Simulation summary

At the LAK on r2SCAN geometries level, an In atom (bonded to 5 O; to 6 O without the defect; 2.45 Å from the defect) at an O vacancy (charge +2; the missing O was bonded to 4 In; nearest metals In at 2.2 Å, In at 2.4 Å, In at 2.5 Å, In at 2.5 Å and In at 3.0 Å) in In-Ga-Zn oxide (amorphous, 3:2:1 metal atomic ratio) (remark: such values missed their lab check, which had only other elements; a learned potential made the glass) shows a quadrupole coupling C_Q of ¹¹⁵In of -255 MHz.

At the r²SCAN level, an In atom (bonded to 5 O at 2.11 to 2.19 Å) in amorphous oxide of In and Zn in the atomic ratio 2:1 (defect-free, melt-quenched sample 8) (remark: such values missed their lab check, which had only other elements; a learned potential made the glass; the sign means little, as η is near 1) shows a quadrupole coupling C_Q of ¹¹⁵In of 76 MHz and a field-gradient asymmetry η of 1.